First-principles data

At the PBEsol level, diffusion of the pair of substitutional Cl and a vacancy on Si sites along the Σ11 (113)[1-10] symmetric tilt grain boundary in fluorite NiSi2 (remark: not checked against measurements) shows a migration barrier (along [1-10]) of 1.65 eV, a migration barrier (along [33-2]) of 2.26 eV, a migration barrier in the easiest direction minus the bulk's of 0.05 eV and a migration barrier in the easiest direction minus the bulk's, plus the segregation energy of -1.03 eV.
At the RPBE level, diffusion of the pair of substitutional O and a vacancy on N sites along the (11-22) twin boundary in WC-type TaN (remark: not checked against measurements) shows a migration barrier (along [1-100]) of 2.42 eV, a migration barrier (along [11-2-3]) of 2.31 eV, a migration barrier in the easiest direction minus the bulk's of -1.21 eV and a migration barrier in the easiest direction minus the bulk's, plus the segregation energy of -3.48 eV.
At the PBEsol on r2SCAN geometries level, vacancy-mediated gallium diffusion in orthorhombic MoN [Pnma] (Mo-site substitution plus Mo vacancy, b < c < a cell convention) (remark: not checked against measurements; the perfect host can distort, which makes this less sure; a structure wasn't relaxed in its final electronic state; activation energies built on it missed their lab check) shows a migration barrier (within the (100) plane) of 3.49 eV, a upper bound on the migration barrier (in all three dimensions) of 3.74 eV and a top of the highest hop in which the guest moves (above the lowest guest-vacancy pair) of 1.06 eV.
According to r²SCAN, vacancy-mediated iridium diffusion in hexagonal MoP [P-6m2] (substitutional on the Mo site, paired with V_Mo) (remark: not checked against measurements; a structure wasn't relaxed in its final electronic state; a saddle isn't fully relaxed; an upper bound; activation energies built on it missed their lab check) has a migration barrier (within the (001) plane) of 3.89 eV, a upper bound on the migration barrier (in all three dimensions) of 5.48 eV and a top of the highest hop in which the guest moves (above the lowest guest-vacancy pair) of 1.75 eV.
According to PBEsol, diffusion of the pair of substitutional Sb and a vacancy on Si sites along the coincidence interface of tetragonal WSi2(110) with Ti-terminated TiN(111) (4:9 coincidence cell, rotation angle 0.2°, TiN strained by 1.2% and 0.4%) (remark: the same calculation in r2SCAN missed its lab check; an idealized interface) has a migration barrier (along [-111]) of 2.62 eV, a migration barrier (in the plane, perpendicular to [-111]) of 2.62 eV, a migration barrier in the easiest direction minus the bulk's of 1.56 eV and a migration barrier in the easiest direction minus the bulk's, plus the segregation energy of 0.47 eV.
At the PBEsol on r2SCAN geometries level, In migration by the interstitial mechanism in MoC [P-6m2] (remark: not checked against measurements) shows a migration barrier (within the (001) plane) of 2.36 eV, a upper bound on the migration barrier (in all three dimensions) of 4.25 eV, a solution energy at the highest saddle (against bulk In) of 14.20 eV, an energy of the true interstitial above the lowest form, where it takes a host atom's site of 2.03 eV and a migration barrier as a true interstitial, never resting on a host atom's site of 3.60 eV.
According to RPBE on r2SCAN geometries, vacancy-mediated iridium diffusion in hexagonal Ti5Si3 [P63/mcm] (substitutional on the Ti site, paired with V_Ti) (remark: not checked against measurements; activation energies built on it missed their lab check) has a migration barrier (along [001]) of 2.77 eV, a upper bound on the migration barrier (in all three dimensions) of 3.15 eV and a top of the highest hop in which the guest moves (above the lowest guest-vacancy pair) of 2.36 eV.
According to PBEsol, diffusion of the pair of substitutional Cl and a vacancy on Al sites in bulk CsCl-type RhAl (remark: not checked against measurements) has a migration barrier of 2.15 eV.
At the r²SCAN level, S migration by the vacancy mechanism in MgO [Fm-3m] (path: the lowest for long-range travel, on O's site, paired with a vacancy of O, charge +2) (remark: not checked against measurements) shows a migration barrier of 2.49 eV, a migration volume (positive if pressure raises the barrier) of 6.4 Å³, a slope of the migration barrier with tensile biaxial strain in the (001) plane (minimum over orientations) of -102 meV/%, a slope of the migration barrier with tensile biaxial strain in the (001) plane (maximum over orientations) of -88 meV/%, a slope of the migration barrier with tensile strain under uniaxial stress along [110] (minimum over orientations) of -144 meV/% and a slope of the migration barrier with tensile strain under uniaxial stress along [110] (maximum over orientations) of 48 meV/%.
According to r²SCAN, vacancy-mediated vanadium diffusion in cubic AlNi [Pm-3m] (substitutional on the Al site, paired with V_Al) (remark: not checked against measurements; activation energies built on it missed their lab check) has a migration barrier (in all three dimensions) of 2.16 eV and a top of the highest hop in which the guest moves (above the lowest guest-vacancy pair) of 2.16 eV.
At the PBEsol on r2SCAN geometries level, vacancy-mediated palladium diffusion in orthorhombic TiSi2 [Cmcm] (substituting for Si, with an Si vacancy partner, cell setting a < c < b) (remark: not checked against measurements; activation energies built on it missed their lab check) shows a migration barrier (within the (010) plane) of 1.14 eV, a upper bound on the migration barrier (in all three dimensions) of 2.46 eV and a top of the highest hop in which the guest moves (above the lowest guest-vacancy pair) of 1.14 eV.
According to r²SCAN, Ir migration by the interstitial mechanism in WN [Pm-3m] (remark: not checked against measurements) has a migration barrier (in all three dimensions) of 4.97 eV, a solution energy at the highest saddle (against bulk Ir) of 7.99 eV, an energy of the true interstitial above the lowest form, where it takes a host atom's site of 0.39 eV and a migration barrier as a true interstitial, never resting on a host atom's site of 5.53 eV.